First-principles data

r2SCAN+rVV10 gives the band of the symmetric C-H stretch of CH3 bonded to C (one mode per cell) at the reacting site after the step EtSH → SEt* + H* (EtSH dissociates at a bond to H) on clean Ru(0001) (1.0 nm² surface cell) (remark: not checked against measurements; the product may have lower forms) an infrared band strength per cell for out-of-plane polarisation of 4.1 km/mol.
HSE06-D3(BJ)//r2SCAN+rVV10 predicts that the reaction [C2H3O2]* + Mo(cht)(CO)3 → [C2H3O2]Mo(cht)(CO)2* + CO (Mo(cht)(CO)3 = tricarbonyl(cycloheptatriene)molybdenum) at a full inhibitor layer of acetic acid (bound by AcOH + OH* → C2H3O2* + H2O; 3.4 per nm²) on amorphous SiO₂ surface bearing 4.1 OH groups per nm² (surface cell area 1.45 nm²) (remark: not checked against measurements; one patch of a glass that a learned potential made; the slab has a lower form) has a ΔEr for forming the adsorbed products from the non-interacting reactants of 0.41 eV and an energy of the separated products relative to the separated reactants of 0.70 eV.
r2SCAN gives the Heᵢ defect in fcc copper (in the lowest-energy configuration along its migration path) (remark: the same calculation in PBEsol missed its lab check) an elastic dipole P, with Pij = P δij (positive for expansion of the host) of 10.9 eV.
r2SCAN predicts that the (404̄5)-twin boundary in WC-prototype TaN (remark: a lower structure may exist) has a radius of the largest interstitial hole, to the nearest nucleus of 2.15 Å.
r2SCAN+rVV10//rev-vdW-DF2 gives the reaction Al(CH3)BrCl* → AlBrCl* + CH3* on Al/Sc-terminated Al3Sc(111) (remark: the same calculation in rev-vdW-DF2 missed its lab check) an activation energy (Ea) relative to the adsorbed reactant state of 0.84 eV and a transition-state energy relative to the gas-phase reactant of -1.08 eV.
ωB97M-V//r2SCAN+rVV10 gives the reaction N-H* + MgCp2 → N-Mg(C5H5)* + CpH (first ligand exchange) on β-Si₃N₄(0001) with 6.0 surface NH₂ and 6.0 surface NH species per square nanometre (1.50 nm² supercell) (remark: r2SCAN+rVV10 missed its lab check on barriers; a higher saddle may lie on the way; includes a rearrangement after desorption) an overall energy barrier including desorption (largest rise from any state to a later one) of 1.53 eV.
RPBE//rev-vdW-DF2 gives the elementary step N₂O* + * → NO* + N* on Rh(111) (remark: the reactant is unbound in this method, so this means little) an activation energy (Ea) relative to the adsorbed reactant state of 0.37 eV.
DD-PBE0 gives H_i in a melt-quenched a-InGaZnO₄ model, dT/dt = -270 K/ps during the quench (168-atom cell, configuration 8) (remark: a learned potential made the glass; not checked against measurements) a position of the (+1/-1) defect level below the bottom of the conduction band (energetically most favourable site for each charge, hydride centres only at -1) of -0.43 eV and a thermodynamic (+1/-1) level measured downwards from the conduction band minimum, with the site optimized separately for each charge state of 0.09 eV.
CCSD(T)//PBE0-D3(BJ) predicts that the gas-phase reaction Al(N(CH3)2)2(acac) → Al(CH3C(O)CHC(CH2)O)(N(CH3)2) + HN(CH3)2 (acac: acetylacetonate) (remark: the same calculation in ωB97M-V missed its lab check on main-group barriers; the saddle lies below the separated products) has a transition-state enthalpy relative to reactants at 298 K, one step of 122.3 kJ/mol.
r2SCAN+rVV10 gives wz-GaN:Mg,Zr with 25% Mg and 25% Zr as percentages of all cation sites (stress-free, single Ga₂₄Mg₁₂Zr₁₂N₄₈ special quasirandom structure, lowest-barrier path found without constraints for polarization reversal in 48 formula units) (remark: not checked against measurements) a polarisation switching barrier of 69.5 meV per formula unit.
HSE06 on r2SCAN geometries predicts that an In atom (bonded to 6 O; to 5 O without the defect; 2.64 Å from the defect) at interstitial H (charge -1; as a hydroxyl; nearest metals Zn at 2.5 Å, In at 2.6 Å, In at 2.6 Å, Zn at 2.9 Å and Ga at 3.0 Å) in amorphous In-Ga-Zn oxide (In:Ga:Zn = 2:2:1) (remark: such values missed their lab check, which had only other elements; a learned potential made the glass; metals trap two of the electrons, and in HSE06 such forms are almost never as stable as charge +1; includes a lasting rearrangement of the glass) has a C_Q(¹¹⁵In) of -127 MHz.
optB88-vdW//rev-vdW-DF2 gives CH₃Br adsorbed on Si-terminated t-WSi₂(112) (remark: the same calculation in rev-vdW-DF2 missed its lab check on binding energies) a harmonic ΔG_ads at 200 °C, 10 Pa of 0.59 eV, a harmonic ΔG_ads at 300 °C, 10 Pa of 0.80 eV and a harmonic ΔG_ads at 400 °C, 10 Pa of 1.00 eV.
r2SCAN gives wz-GaN:Zn,Si with 16.7% Zn and 16.7% Si as percentages of all cation sites ((0001) film, εxx = εyy = -2%, single SQS cell (Ga₃₂Zn₈Si₈N₄₈)) (remark: not checked against measurements) an a-axis lattice parameter of 3.092 Å and a c lattice parameter of 5.190 Å.
rev-vdW-DF2 gives adsorbed BH on the (111) surface of platinum (supercell area of 1.29 nm²) (remark: the surface itself rearranges) a work function at an adsorbate density of 17.1 nm⁻² of 5.09 eV and a mean Bader charge per adsorbate at 17.1 per nm² of 0.36 e.
RPBE//rev-vdW-DF2 gives Co(CO)(NO)* → Co(NO)* + CO* on Si-terminated CoSi₂(111) (remark: no saddle, as the path falls straight to the products) an E_max(proposed path) − E(adsorbed reactant) of 0.39 eV.
r2SCAN predicts that vacancy-compensated Bi-doped Pca2₁ HfO₂, Bi on 12.5% of cation sites and vacancies on 3.12% of O sites (zero stress, single Hf₂₈Bi₄O₆₂ SQS, single domain, axis 1 ∥ long axis, axis 3 ∥ P (fluorite reference)) (remark: not checked against measurements) has an elastic stiffness C11 of 268 GPa, an elastic stiffness C22 of 338 GPa, an elastic stiffness C33 of 337 GPa, an elastic stiffness C23 of 120 GPa, an elastic stiffness C13 of 82 GPa and an elastic stiffness C12 of 117 GPa.
r2SCAN ΔSCF on r2SCAN+rVV10 geometries gives a C atom (in C2H5S; bonded to 3 H and C) of reacted EtSH (split into C2H5S (on La) and H (on O)) on hydroxylated (0001) surface of hexagonal La₂O₃ with 10.0 OH groups per nm² (θ = 0.83 nm⁻²) (remark: not checked against measurements; one of several forms of this termination; the surface is metastable, as it has a lower form; other products may be lower) an initial-state part of the C 1s shift (relative to C bonded to 3 H and C in gaseous EtSH) of -0.82 eV.
B2GP-PLYP-D3(BJ)//ωB97X-D3(BJ) gives gaseous TiCp (name: (cyclopentadienyl)titanium) (remark: the doublet is spin-contaminated, so the true gap may differ much; a ground state's spin is unsure) a ΔEel(quartet → doublet) of 0.19 eV.
ωB97M-V/SMD//B3LYP-D4 gives the third transition state in the aqueous cleavage of the Si-N bond of Si(NH2)2-NH in the ring Si(NH2)2NH(SiH2NH) (a cluster model of silicon nitride) by F⁻ (3 further explicit waters, etchant at 1 mol/L, associative path; at this point: Si-N breaks and H transfer) a WBI(Si–N_leaving) of 0.31, an IAO-derived charge of the silicon center of 1.78 e and an IAO-derived partial atomic charge on the N being displaced of -0.99 e.
ωB97M-V//r2SCAN+rVV10 gives the reaction Al* + 3 F* + pyridine(g) → Al vacancy + AlF3(py)(g) (py = pyridine) at a top Al atom (originally bonded to 3 O and 3 F) on F-terminated α-Al₂O₃(0001) (15.3 F/nm²) (1.37 nm² supercell) (remark: not checked against measurements) an overall reaction energy, normalised to the number of atoms removed of 2.74 eV.
r2SCAN+rVV10 gives a substrate-free ZrO₂ film 5 cation layers thick, cut parallel to the (111) plane of the monoclinic P21/c crystal (6 H₂O adsorbed on each surface per 49 Å² cell) (remark: the same calculation in HSE06 missed its lab check; some molecules are loosely bound and turn easily; sensitive to the arrangement of H; the k-mesh can miss a band edge) an ionization energy (IE) from the bulk VBM to the mean vacuum level of the two faces of 6.19 eV.
rev-vdW-DF2 gives the reaction CCHCHC* → CCHCC* + H* on W(110) (remark: not checked against measurements) a ΔE of reaction with adsorbates at infinite separation of -0.03 eV.
PBEsol predicts that the Zr adatom on the CuAl₂-type Zr₂Si(110) surface with Zr termination (unreconstructed surface, lowest-energy termination) (remark: not checked against measurements; this ideal face wouldn't be stable in equilibrium) has a 300 °C effective formation energy referred to the bulk crystal at stoichiometry of 1.02 eV.
B3LYP-D4/C-PCM gives the second intermediate in the aqueous oxidation of the Ge-Si bond of Ge(OSiH3)3-SiH3 (a cluster model of SiGe under its native oxide) by peracetic acid (3 further explicit waters, etchant at 1 mol/L, multistep oxidation; at this point: with the bond broken and nothing in its place) a Ge–Si(leaving group) distance of 5.214 Å.
r2SCAN+rVV10 predicts that the reaction Hf-O + HF → Hf-F + H-O of one molecule with one Hf-O bond in amorphous HfAl2O5 (at one 2.12 Å bond picked as typical, with the attacked Hf bonded to 8 O, and the leaving O to 3 Hf at angles of 90° and 95° to the bond, in the product) (remark: a learned potential made the glass; other bonds change too; the molecule falls apart with no barrier) has a Bader charge on the attacked Hf atom of 2.61 e, a Bader charge q(O) of the leaving atom of -1.32 e, a net Bader charge on the reacting molecule's F of -0.75 e and a q_Bader(transferred H) of 0.65 e.
ωB97M-V//r2SCAN+rVV10 predicts that SiH3(NEt2) adsorbed on Si(100)-(2×1), with one OH and one H on each dimer, and every OH on the same side of the row (coverage 0.85 per nm², intact) (remark: not checked against measurements) has an adsorption energy (negative if bound) of -0.68 eV.
r2SCAN ΔSCF on r2SCAN+rVV10 geometries predicts that an N atom (in C6H20N3Sn, which has no bond to the surface; bonded to 2 C and Sn) of reacted Sn(NMe2)4 (split into C6H20N3Sn (with H2 from the slab, with no bond to the surface) and C2H7N (with H from the slab, with no bond to the surface)) on TiN(111), with a full layer of O in the places of the next N, and H on one O in three (coverage 1.08 per nm²) (remark: its lab check passed, but had no case like this; an idealized termination; other products may be lower) has an initial-state N 1s chemical shift referenced to the substrate signal of -0.90 eV.
r2SCAN (VASP) predicts that P_Sb at the ISF on the (111) plane in InSb (indium antimonide) (F4̄3m) (q = 0) (remark: not checked against measurements; no larger than its uncertainty) has a change in the fault energy per 1% of sites (of the Sb sites, estimated for a dilute random solution) of 0.0 mJ/m².
HSE06 ΔSCF on r2SCAN+rVV10 geometries predicts that an O atom (bonded to H and C) of intact adsorbed acetic acid on unpassivated germanium (100) in the p(2×2) tilted-dimer structure (θ = 0.78 nm⁻²) (remark: less sure, as electrons probably drifted into a level that the hole pulls down) has an O 1s core-level binding energy (CLBE, from the surface's pre-adsorption vacuum level, aligned to one measured peak) of 538.91 eV.
PBEsol on rescaled r2SCAN geometries gives a freestanding 0.69-nm-thick (111)-oriented thin film of Al (aluminum) (Fm3̄m) (3 atomic layers thick, [101̄] transport direction, T = 300 K) (remark: not checked against measurements) a ballistic-limit G/W of 11.1 G₀/nm, a Sharvin conductance per unit area of 1.23 ×10¹⁵ S/m², a ratio of ballistic conductance per cross-sectional area to that of the bulk of 0.846 and a σ/σ_bulk (same constant τ) of 0.705.
r2SCAN+rVV10 predicts that a C atom (in C4H13N2OTi; bonded to 3 H and N; one of 4 alike) of the adsorbed product of the step O-Ti(NMe2)3* + H2O → O-Ti(NMe2)2(OH)* + HNMe2 (earlier: Ti(NMe2)4 binds at O-H and loses NMe2 as HNMe2) on surface-hydroxylated anatase TiO₂(001) (4.7 OH_t/nm²) (θ = 0.78 nm⁻²) (remark: the real surface's full reconstruction is left out; the product may have lower forms) has a shortest C–H bond length of 1.09 Å, a longest C–H bond length of 1.10 Å, a length of the C–N bond of 1.44 Å and a height above the topmost non-hydrogen atom of the adsorbate-free surface of 4.1 Å.
HSE06 ΔSCF predicts that the mean line of the regular O atoms inside the amorphous HfO2 in a stack of amorphous HfO2 on amorphous InGaZn4O7 (remark: one small model of the interface; includes this model's interface dipole) has an O 1s core level to amorphous InGaZn₄O₇ VBM energy separation (calibrated to one measured peak) of 527.33 eV.